Within DFT-r2SCAN, the intermetallic Y2Pt3Cu(01-15) surface (space group R-3m, rhombohedral) is found to have an E_surf of 1.54 J m-2.
Within the study of a defect (r²SCAN, against HSE06's band edges), the copper self-interstitial in chalcopyrite copper indium diselenide is found to have a defect formation energy at mid-gap under the most favorable growth conditions of 0.98 eV and a formation energy of the interstitial with the Fermi level at midgap, referenced to the pure element of 0.98 eV.
Within r²SCAN+rVV10, COS (carbon oxysulfide) (space group R3m, rhombohedral) is found to have a net spin moment of 0.00 μB per atom.
The (110) face of Ni4Al3Si (nickel aluminum silicide) (space group Im-3m, cubic) (slab: large) was studied in RPBE, where its oxygen adsorption energy calculated with the RPBE functional equals -0.41 eV.
CsMo6Te7 (space group R-3) was studied in DFT-r2SCAN, where its bulk modulus K equals 30 GPa.
Within r²SCAN+rVV10, CdAu2SiSe2S2 (space group C2, monoclinic) is found to have a bulk modulus K of 44 GPa.
Within RPBE, the (001) face of DySe2 (dysprosium diselenide) (space group P4/nmm, tetragonal) is found to have a hydrogen adsorption energy calculated with the RPBE functional of 0.94 eV.
Within DFT-r2SCAN, YHf3N4 (space group R-3m) (face: (0 0 1), rich: N) is found to have a surface energy of the most stable (001) termination in the N-rich limit of 1.76 J m-2 and a work function Φ of the lowest-energy (001) surface termination at the N-rich limit of 5.79 eV.
Within DD-r²SCANH with spin-orbit coupling, KCu2VS4 (space group Ama2) is found to have a theoretical bandgap energy of 2.47 eV.
Within r²SCAN+rVV10, ZrFeP (space group Pnma) is found to have a crystal density of 6.83 g cm⁻³, an energy relative to the most stable decomposition products of 10 meV/atom, an atomization energy per atom of 5.86 eV atom⁻¹ and a DOS at E_F of 0.41 per eV per atom.
Within DFT-r2SCAN, Hf8Nb24C31O (space group Pm-3m) (no spin) is found to have a crystal density of 9.09 g cm⁻³, an atomization energy per atom of 7.74 eV atom⁻¹ and a DOS at E_F of 0.36 per eV per atom.
GaHf27Zr26N54 (gallium hafnium zirconium nitride) (space group P-1, triclinic) was studied in DFT-r2SCAN, where its E_form equals -1.88 eV atom⁻¹.